First-principles data

LDA gives (Ca, V)-codoped w-AlN with Ca on 4.17% and V on 2.08% of cation sites (stress-free, one quasi-random Al45Ca2VN48 cell) a longitudinal wave velocity along the c axis at constant electric displacement of 10.40 km/s.
r2SCAN predicts that an In atom (bonded to 6 O; 3.66 Å from the defect) at interstitial H (charge -1; as H on metal; nearest metals Zn at 1.8 Å, In at 2.0 Å, Zn at 2.1 Å, Ga at 3.1 Å and Ga at 3.4 Å) in melt-quenched amorphous InGaZnO4 (quench rate 3 K/ps) (remark: not checked against measurements; a learned potential made the glass; usually not the lowest form at this charge; includes a lasting rearrangement of the glass; without the cell's charged background, about 0.2 eV higher per unit of positive charge; with the core hole its sign may differ) has an In 1s binding energy shift without final-state effects, relative to the In average in the defect-free film of -0.14 eV and an In 1s binding energy shift without final-state effects, relative to the same atom in the absence of the defect of -0.28 eV.